formula & symmetry & functional & average electron effective mass [m_0] \\
\hline
MnBr$_2$ & I$\bar{4}$2d & r2SCAN+U+rVV10 & 0.48 \\